[r²SCAN-L] BaH4O2Br2(001) surface [C2/c, #15], 15.2 Å film: E_vac − E_VBM = 6.45 eV
[HSE06] GaAlPSb(010) surface [Cm, #8], 6.1 Å film: E_vac − E_VBM = 5.49 eV
[r²SCAN+D3(BJ)] Mo2S3Se [Pmc2_1, #26], atomically thin sheet, 1 layer (remark: doubtful): E_vac − E_VBM = 6.19 eV
[v2-sregTM] Cs2YbCl4(100) surface [I4/mmm, #139], 5.3 Å film (remark: 4f levels left out): E_vac − E_VBM = 6.43 eV
[HISS] zinc blende ZnPo(110) surface, 6.7 Å film: E_vac − E_VBM = 5.45 eV
[r2SCAN] MgZrNi2Bi2 [I-42d], (110) surface, 4.4 Å film: E_vac − E_VBM = 4.00 eV
[HSE03] Sr2Sb [I4/mmm], (100) surface, 4.9 Å film: E_vac − E_VBM = 2.39 eV
[HSE06] potassium hexafluoroiridate(V) [R-3m, #166], (11-20) facet, 7.6 Å film: E_vac − E_VBM = 8.59 eV
[PBEsol] Ni2PtF8(110) surface [C2/m, #12], 10.8 Å film (remark: not the ground state): E_vac − E_VBM = 6.56 eV
[HSE06] CaVAs2O8(100) surface [C2/m, #12], 8.0 Å film: E_vac − E_VBM = 7.93 eV
[TM] YWN3(100) surface [Ama2, #40], 7.5 Å film: E_vac − E_VBM = 4.46 eV
[r2SCAN] SrAg2Te2(100) surface [I4/mmm, #139], 4.2 Å film: E_vac − E_VBM = 3.89 eV